Computed values

Crystal  Space group  System  Functional  Remark  Result
tetragonal CsLi$_2$VO$_4$  I-42m  -  GGA-PBEsol  -  softest optical mode frequency at q = 0 (negative if unstable) -42.00 cm^-1; average high-frequency dielectric constant 3.415; long-wavelength refractive index n$_∞$ averaged over polarisation directions 1.848; optical anisotropy Δn (n$_e$ − n$_o$) 0.034
AlIn3P4  P-43m  -3% uniaxial strain along [111]  r2SCAN meta-GGA  -  softest optical mode frequency at q = 0 (negative if unstable) 68.33 cm^-1; average high-frequency dielectric constant 8.886; long-wavelength refractive index n$_∞$ averaged over polarisation directions 2.981
tetragonal MnBeZn$_2$O$_4$  I-42m  -2.4% uniaxial deformation along [110]  HSE06 hybrid DFT  -  softest optical mode frequency at q = 0 (negative if unstable) 149.4 cm^-1
cubic MnCo$_2$Sn  Fm-3m  -3% (001) biaxial strain  HSE06 hybrid DFT  doubtful  softest optical mode frequency at q = 0 (negative if unstable) 149.9 cm^-1
tetragonal YZrInAl  P4mm  -  GGA-PBEsol  -  softest optical mode frequency at q = 0 (negative if unstable) 122.5 cm^-1
tetragonal W$_5$Mo$_4$  I4/mmm  10 GPa  GGA-PBEsol  -  softest optical mode frequency at q = 0 (negative if unstable) 125.2 cm^-1
tetragonal BaCa$_2$PBi  P4mm  -  GGA-PBEsol  -  softest optical mode frequency at q = 0 (negative if unstable) 55.10 cm^-1
tetragonal PtPdSi$_4$  P4/mmm  -  MACE-MPA-0 (machine-learned potential)  -  softest optical mode frequency at q = 0 (negative if unstable) 33.02 cm^-1
orthorhombic GaAlBN$_3$  Imm2  -  PET-MAD-S 1.6 (machine-learned potential)  -  softest optical mode frequency at q = 0 (negative if unstable) 215.6 cm^-1; mean κ$_{lat}$ (T = 300 K) 44.94 W/m·K; lattice thermal conductivity (κ$_{xx}$ + κ$_{yy}$ + κ$_{zz}$)/3 at room temperature with one isotope per element 46.56 W/m·K
orthorhombic Pb$_4$Se$_2$STe  Cmmm  -  DFT-LDA  -  softest optical mode frequency at q = 0 (negative if unstable) 28.24 cm^-1
tetragonal W$_2$TiC$_3$  I4/mmm  -  GGA-PBEsol  -  softest optical mode frequency at q = 0 (negative if unstable) 101.9 cm^-1
In3Ga2P4As  Imm2  -1.5% biaxial strain in the (001) plane, other dimensions held  SevenNet-0 (machine-learned potential)  -  softest optical mode frequency at q = 0 (negative if unstable) 45.86 cm^-1